Simulation summary

cubic Cs$_{2}$LiCoC$_{6}$N$_{6}$ (space group Fm-3m) / HSE06 / calculated minimum direct band gap 6.793 eV / hole eff. mass (directional harmonic avg.) 3.710 m₀
rhombohedral KLuO$_{2}$ (space group R-3m) / HSE06 / calculated minimum direct band gap 5.561 eV
hexagonal Al$_{2}$AgAuO$_{4}$ (space group P-6m2) / PBEsol / calculated minimum direct band gap 1.798 eV
rhombohedral GaAl$_{2}$B$_{2}$As$_{5}$ (space group R3m) / PBEsol / calculated minimum direct band gap 0.204 eV
Ba4As2S (space group Fd-3m), on the lattice of Ba4P2S / HSE06 / calculated minimum direct band gap 1.528 eV
trigonal SrHfSb$_{2}$O$_{8}$ (space group P-3), constrained to the SrHfP$_{2}$O$_{8}$ lattice / HSE06 / calculated minimum direct band gap 4.028 eV / median optical transition energy E$_{med}$ 9.805 eV
triclinic C$_{8}$H$_{10}$N$_{2}$O$_{6}$ (space group P1), under uniaxial strain of -1.2% in the [100] direction / HSE06+D3(BJ) / calculated minimum direct band gap 4.559 eV
orthorhombic BrI (space group Cmcm), -2% biaxial strain parallel to (001) / HSE06+D3 / calculated minimum direct band gap 2.479 eV / ΔE vs. the undeformed cell 0.947 meV/atom / average in-plane stress (tensile positive) -0.135 GPa